First-principles data

sodium strontium tantalum oxide NaSr4Ta3O12 (space group #229) by r²SCAN (remark: doubtful) → reciprocal of the direction-averaged inverse hole effective mass 2.713 mₑ